{"compound": "initially bare a-HfO2 with 5.0 HCl adsorbed per nm²", "system": "reaction HCl(g) → HCl(surface, split or whole), surface unit cell of 1.20 nm²", "method": "rev-vdW-DF2//r²SCAN+rVV10", "remark": "not checked against measurements; a rebuilt layer, which a real surface needn't reach; one patch of a glass that a learned potential made", "coverage-averaged reaction energy, 0 → this coverage [eV]": -1.51, "mean reaction energy between 2.5 nm⁻² and this coverage [eV]": -1.20}